Simulation summary

[DFT-PBEsol] Co4Pt5Ni (P4/mmm): net magnetic moment = 1.00 μB/atom
[DFT-PBEsol] Ti3In (Fm-3m), (110) surface, 4.6 Å film (remark: doubtful: the cells may differ in a second way, such as a distortion that only some of them made, so their differences needn't come from the stated change): net magnetic moment = 0.00 μB/atom